First-principles data

- Be2MgN2 [P-3m1]: vdW-DF-cx density 3.05 g/cm³, energy above competing phases -98 meV/atom
- Co2Fe3Mn3Ni4 [P4/mmm]: DFT (r2SCAN) density 7.94 g/cm³, states at Fermi level 0.50 per eV per atom
- CuNa7O24Sb4Ta4 [P-4]: DFT (r2SCAN) density 6.60 g/cm³, energy above competing phases 32 meV/atom, cohesive energy 5.28 eV/atom
- InPt3Sn [R-3m]: DFT (r2SCAN) density 14.25 g/cm³, cohesive energy 5.06 eV/atom, states at Fermi level 0.279 per eV per atom
- LiN2Pa [I41/amd]: DFT (r2SCAN) density 7.93 g/cm³, energy above competing phases -105 meV/atom, cohesive energy 5.97 eV/atom
- Y3Zr3NiSb2 [P-62m]: DFT (PBEsol) density 6.64 g/cm³, energy above competing phases 87 meV/atom, states at Fermi level 1.75 per eV per atom
- AlLaO6ScY [P42]: DFT (r2SCAN) density 5.60 g/cm³, energy above competing phases 43 meV/atom, cohesive energy 6.97 eV/atom
- CaHfO3 [R-3]: DFT (r2SCAN) density 6.56 g/cm³, energy above competing phases 31 meV/atom, cohesive energy 7.02 eV/atom